r2SCAN+rVV10 with HSE06 band edges predicts that hexagonal WS2(0001)/tetragonal CuGaSe2(101) has a valence band offset E_v(WS2) − E_v(CuGaSe2) of 0.268 eV and a conduction band offset E_c(WS2) − E_c(CuGaSe2) of 0.408 eV.
r2SCAN+rVV10 with HSE06 band edges gives cubic GaAs(111)B/rhombohedral RbSmO2(10-14) (remark: 4f levels left out) a valence band offset E_v(GaAs) − E_v(RbSmO2) of 2.17 eV and a conduction band offset E_c(GaAs) − E_c(RbSmO2) of -1.41 eV.
r2SCAN+rVV10 with HSE06 band edges gives antiperovskite Sr3BiN(110)/cubic Si(110) a valence band offset E_v(Sr3BiN) − E_v(Si) of 0.396 eV and a conduction band offset E_c(Sr3BiN) − E_c(Si) of 0.00473 eV.
r2SCAN+rVV10 with HSE06 band edges gives F-43m AlAs(100) on Cmce LaOS(201), fit 2 a valence band offset E_v(AlAs) − E_v(LaOS) of 0.0589 eV and a conduction band offset E_c(AlAs) − E_c(LaOS) of -0.475 eV.
r2SCAN+rVV10 with HSE06 band edges predicts that cubic Y2O3(110)/orthorhombic GdAlO3(001) (remark: 4f levels left out) has a valence band offset E_v(Y2O3) − E_v(GdAlO3) of 0.0846 eV and a conduction band offset E_c(Y2O3) − E_c(GdAlO3) of -1.07 eV.
r2SCAN+rVV10 with HSE06 band edges gives P-3m1 SrMg2Sb2(0001) on P3121 GeO2(10-10), fit 2 a valence band offset E_v(SrMg2Sb2) − E_v(GeO2) of 4.49 eV.
r2SCAN+rVV10 with HSE06 band edges gives rhombohedral YOF(0001)/cubic GeTe(111) a valence band offset E_v(YOF) − E_v(GeTe) of -3.39 eV and a conduction band offset E_c(YOF) − E_c(GeTe) of 2.99 eV.
r2SCAN+rVV10 with HSE06 band edges predicts that cubic BeS(110)/tetragonal XeF2(110) has a valence band offset E_v(BeS) − E_v(XeF2) of 0.783 eV and a conduction band offset E_c(BeS) − E_c(XeF2) of 0.982 eV.
r2SCAN+rVV10 with HSE06 band edges predicts that orthorhombic MoO3(100)/cubic ZrO2(110) has a valence band offset E_v(MoO3) − E_v(ZrO2) of -1.93 eV and a conduction band offset E_c(MoO3) − E_c(ZrO2) of -3.72 eV.
r2SCAN+rVV10 with HSE06 band edges gives P4/nmm AgLaOS(001) on P-3m1 La2O3(0001) a valence band offset E_v(AgLaOS) − E_v(La2O3) of 2.27 eV and a conduction band offset E_c(AgLaOS) − E_c(La2O3) of -0.613 eV.
r2SCAN+rVV10 with HSE06 band edges predicts that tetragonal AgLaOS(001)/cubic Ge(110), coincidence cell 3 has a valence band offset E_v(AgLaOS) − E_v(Ge) of -0.755 eV and a conduction band offset E_c(AgLaOS) − E_c(Ge) of 0.968 eV.
r2SCAN+rVV10 with HSE06 band edges gives P63/mmc Li3P(10-10) on P63/mmc WSe2(0001) a valence band offset E_v(Li3P) − E_v(WSe2) of 0.752 eV and a conduction band offset E_c(Li3P) − E_c(WSe2) of 0.621 eV.
r2SCAN+rVV10 with HSE06 band edges gives tetragonal CuGaSe2(110)/cubic AlP(110) a valence band offset E_v(CuGaSe2) − E_v(AlP) of 0.666 eV and a conduction band offset E_c(CuGaSe2) − E_c(AlP) of -0.236 eV.
r2SCAN+rVV10 with HSE06 band edges gives apatite Ca5P3O12F(11-20)/cubic Ge(111) a valence band offset E_v(Ca5P3O12F) − E_v(Ge) of -3.95 eV and a conduction band offset E_c(Ca5P3O12F) − E_c(Ge) of 2.93 eV.
r2SCAN+rVV10 with HSE06 band edges predicts that tetragonal Rb2HgO2(101)/monoclinic BiVO4(11-1), coincidence cell 2 has a valence band offset E_v(Rb2HgO2) − E_v(BiVO4) of 0.360 eV and a conduction band offset E_c(Rb2HgO2) − E_c(BiVO4) of 0.614 eV.
r2SCAN+rVV10 with HSE06 band edges gives I-42d AgInSe2(101) on R-3m Sb2Te3(0001) a valence band offset E_v(AgInSe2) − E_v(Sb2Te3) of -0.775 eV and a conduction band offset E_c(AgInSe2) − E_c(Sb2Te3) of -0.104 eV.